DFT results

At the HSE06 hybrid DFT level, an O atom (bonded to 2 Si at 1.61 to 1.63 Å with an angle of 151°; 3.6 Å from the defect's centre; 5.4 Å into the amorphous SiO2 from the interface) at interstitial H (charge +1; 3.3 Å into the amorphous SiO2 from the interface) in a stack of amorphous Al2O3 on amorphous SiO2 (remark: one small model of the interface) shows an intrinsic-atomic-orbital (IAO) charge of O (ground state) of -0.93 e. At the HSE06 hybrid DFT level, an O atom (bonded to 3 Ga at 1.89 to 1.93 Å; 2.5 Å from the defect's centre; 6.1 Å into the β-Ga2O3 from the other interface) at an O vacancy (charge +2; 6.0 Å into the β-Ga2O3 from the interface) in a stack of a-Al2O3 on (-201)-oriented β-Ga2O3 (remark: one small model of the interface; the glass has partly ordered) shows an intrinsic-atomic-orbital (IAO) charge of O (ground state) of -0.75 e. At the HSE06 hybrid DFT level, an O atom (bonded to 1 Si at 1.65 Å and 2 Ga at 1.98 to 2.00 Å; 3.0 Å from the defect's centre; 0.6 Å into the amorphous SiO2 from the interface at the Ga face (0001) of GaN) at an N vacancy with added O (charge +1; 1.3 Å into the GaN from the interface at the Ga face (0001) of GaN) in a stack of SiO2/GaN (polar faces) (remark: one small model of the interface) shows an intrinsic-atomic-orbital (IAO) charge of O (ground state) of -0.80 e. At the HSE06 hybrid DFT level, an added O atom (bonded to 1 O at 1.30 Å and 1 Al at 2.02 Å with an angle of 121°; 2.2 Å into the amorphous Al2O3 from the interface) at interstitial O (charge +1; spin moment 1 μB; 2.2 Å into the amorphous Al2O3 from the interface) in a stack of all-amorphous Al2O3-on-InGa3Zn2O8 stack (remark: one small model of the interface; includes a wider rearrangement of the stack) shows an intrinsic-atomic-orbital (IAO) charge of O (ground state) of -0.12 e. At the HSE06 hybrid DFT level, an added O atom (bonded to 2 Si at 1.61 to 1.62 Å with an angle of 121°; 2.9 Å into the amorphous Si3N4 from the interface) at interstitial O (charge 0; 2.9 Å into the amorphous Si3N4 from the interface) in a stack of SiO2 on Si3N4 (remark: one small model of the interface; atoms move off their sites) shows an intrinsic-atomic-orbital (IAO) charge of O (ground state) of -0.90 e. According to HSE06 hybrid DFT, an O atom (bonded to 2 Si at 1.61 to 1.69 Å with an angle of 116°; 3.0 Å from the defect's centre; 0.4 Å into the amorphous SiO2 from the interface) at a Ge dangling bond (backed by two Si and one Ge) (charge -1; 1.0 Å into the Si0.75Ge0.25 from the interface) in a stack of SiO2 on strain-free, (001)-oriented Si0.75Ge0.25 (remark: one small model of the interface; the alloy is an ordered stand-in) has an intrinsic-atomic-orbital (IAO) charge of O (ground state) of -0.90 e. At the HSE06 hybrid DFT level, an O atom (bonded to 2 Si at 1.64 to 1.65 Å with an angle of 142°; 2.0 Å from the defect's centre; at the Si/SiO2 interface at the channel's upper face) at a Si dangling bond (backed by two Si and one O) with added F (charge 0; 0.2 Å into the amorphous SiO2 from the Si/SiO2 interface at the channel's upper face) in a stack of HfO2 on (001) Si with a nitrided SiO2 IL (remark: one small model of the interface) shows an intrinsic-atomic-orbital (IAO) charge of O (ground state) of -0.89 e. At the HSE06 hybrid DFT level, an O atom (bonded to 2 Si at 1.61 to 1.62 Å with an angle of 153°; 2.5 Å from the defect's centre; 4.9 Å into the amorphous SiO2 from the other interface) at an O vacancy (charge 0; 5.5 Å into the amorphous SiO2 from the interface) in a stack of SiO2/Si(110) (remark: one small model of the interface) shows an intrinsic-atomic-orbital (IAO) charge of O (ground state) of -0.92 e.